r2SCAN molecular dynamics gives one impact of a neutral 25 eV Cl atom on (100) face of TiN with no adsorbed species (incident along the normal, on a line that passes 1.08 Å from N at the top and 1.12 Å from Ti 0.2 Å below the top, slab at 0 K, depths below the host's highest atom, negative above it) (remark: one trajectory, not a mean) a projectile depth at 0.7 fs of -3.21 Å, a projectile depth at 5.8 fs of -2.58 Å, a projectile depth at 10.9 fs of -1.95 Å, a projectile depth at 16.3 fs of -1.33 Å, a projectile depth at 21 fs of -0.89 Å and a projectile depth at 24.9 fs of -0.66 Å. r2SCAN molecular dynamics gives one impact of a neutral 25 eV Kr atom on amorphous SiO2 with 1.4 free OH groups per nm² (incident along the normal, on a line that passes 0.34 Å from O 0.6 Å below the top and 1.46 Å from Si 1.2 Å below the top, slab at 0 K, depths below the host's highest atom, negative above it) (remark: one trajectory, not a mean; a learned potential made the glass) a projectile depth at 59.7 fs of 0.46 Å, a projectile depth at 79.2 fs of 0.99 Å, a projectile depth at 149.7 fs of 2.40 Å, a projectile depth at 250.2 fs of 3.68 Å, a projectile depth at 398.7 fs of 2.79 Å and a projectile depth at 560.7 fs of 1.46 Å. r2SCAN molecular dynamics predicts that one impact of a neutral 50 eV Ar atom on Si(111):H (one H per top Si atom) after exchange of 5.2 H per nm² for Cl (incident along the normal, aimed at a point 0.1 Å from the highest Si atom, on a line that passes 0.10 Å from H 1.5 Å above the top and 0.10 Å from Si at the top, slab at 0 K, depths below the host's highest atom, negative above it) (remark: one trajectory, not a mean) has a projectile depth at 0.8 fs of -4.44 Å, a projectile depth at 5 fs of -3.79 Å, a projectile depth at 9.2 fs of -3.15 Å, a projectile depth at 13.4 fs of -2.51 Å, a projectile depth at 17.3 fs of -1.98 Å and a projectile depth at 18.2 fs of -1.86 Å. r2SCAN molecular dynamics gives one impact of a neutral 50 eV Ar atom on rearranged amorphous Si3N4 with F and NH (incident at 75° from the normal, on a line that passes 0.80 Å from H 0.7 Å above the top and 1.53 Å from N at the top, slab at 0 K, depths below the host's highest atom, negative above it) (remark: one trajectory, not a mean; a learned potential made the glass) a projectile depth at 0.8 fs of -2.16 Å, a projectile depth at 5 fs of -1.99 Å, a projectile depth at 9.2 fs of -1.83 Å, a projectile depth at 13.5 fs of -1.67 Å, a projectile depth at 18.2 fs of -1.54 Å and a projectile depth at 22.9 fs of -1.49 Å. r2SCAN molecular dynamics gives one impact of a neutral 25 eV Cl atom on bare Mo(110) slab (incident along the normal, aimed at a point 0.1 Å from the highest Mo atom, on a line that passes 0.10 Å from Mo at the top and 1.47 Å from Mo 2.1 Å below the top, slab at 0 K, depths below the host's highest atom, negative above it) (remark: one trajectory, not a mean) a projectile depth at 0.7 fs of -3.51 Å, a projectile depth at 5.9 fs of -2.88 Å, a projectile depth at 11 fs of -2.25 Å, a projectile depth at 16.2 fs of -1.63 Å, a projectile depth at 20.4 fs of -1.34 Å and a projectile depth at 28.6 fs of -1.67 Å. r2SCAN molecular dynamics predicts that one impact of a neutral 5 eV F atom on bare non-crystalline InGaZnO4 (incident along the normal, aimed at a point 0.1 Å from the highest In atom, on a line that passes 1.69 Å from O at the top and 0.10 Å from In 1.2 Å below the top, slab at 0 K, depths below the host's highest atom, negative above it) (remark: one trajectory, not a mean; a learned potential made the glass) has a projectile depth at 1.2 fs of -2.46 Å, a projectile depth at 9.8 fs of -1.83 Å, a projectile depth at 18.1 fs of -1.20 Å, a projectile depth at 26.3 fs of -0.59 Å, a projectile depth at 31.4 fs of -0.36 Å and a projectile depth at 42.1 fs of -0.70 Å. r2SCAN molecular dynamics predicts that one impact of a neutral 35 eV Ar atom on Cl:Si0.5Ge0.5(100)-2×1 with one terminal Cl on each of the two atoms of every dimer (incident along the normal, aimed at a point 0.1 Å from the highest atom, which is Cl, on a line that passes 0.10 Å from Cl 2.0 Å above the top and 0.75 Å from Ge at the top, slab at 0 K, depths below the host's highest atom, negative above it) (remark: one trajectory, not a mean) has a projectile depth at 1 fs of -5.71 Å, a projectile depth at 6 fs of -5.06 Å, a projectile depth at 11 fs of -4.41 Å, a projectile depth at 16.2 fs of -3.76 Å, a projectile depth at 21.4 fs of -3.27 Å and a projectile depth at 25.9 fs of -3.08 Å. r2SCAN molecular dynamics gives one impact of a neutral 50 eV Ar atom on Cl-covered monoclinic HfO2(-111) with 2.3 terminal (on-top) and 6.9 bridging Cl per nm² (incident along the normal, aimed at a point 0.1 Å from the highest Hf atom, on a line that passes 0.10 Å from Hf at the top and 1.27 Å from O 1.5 Å below the top, slab at 0 K, depths below the host's highest atom, negative above it) (remark: one trajectory, not a mean) a projectile depth at 26 fs of -1.31 Å, a projectile depth at 33.8 fs of -1.72 Å, a projectile depth at 40.7 fs of -2.33 Å, a projectile depth at 47.4 fs of -2.96 Å, a projectile depth at 60.6 fs of -4.22 Å and a projectile depth at 67.1 fs of -4.84 Å. r2SCAN molecular dynamics predicts that one impact of a neutral 25 eV Cl atom on free sheet of graphene (incident along the normal, on a line that passes 1.10 Å from C at the top and 1.11 Å from C at the top, slab at 0 K, depths below the host's highest atom, negative above it) (remark: one trajectory, not a mean) has a projectile depth at 52.9 fs of -0.58 Å, a projectile depth at 73 fs of -1.09 Å and a projectile depth at 90 fs of -1.69 Å. r2SCAN molecular dynamics predicts that one impact of a neutral 25 eV Ar atom on initially bare Ru(0001), after adding 15.9 O per nm² (incident along the normal, on a line that passes 0.79 Å from O 1.2 Å above the top and 0.77 Å from Ru at the top, slab at 0 K, depths below the host's highest atom, negative above it) (remark: one trajectory, not a mean) has a projectile depth at 56.9 fs of -2.17 Å, a projectile depth at 71.9 fs of -2.76 Å, a projectile depth at 86.9 fs of -3.39 Å and a projectile depth at 101.7 fs of -4.02 Å. r2SCAN molecular dynamics predicts that one impact of a neutral 25 eV He atom on bare W(100) slab (incident along the normal, on a line that passes 1.86 Å from W at the top and 1.99 Å from W at the top, slab at 0 K, depths below the host's highest atom, negative above it) (remark: one trajectory, not a mean) has a projectile depth at 456.3 fs of 5.85 Å.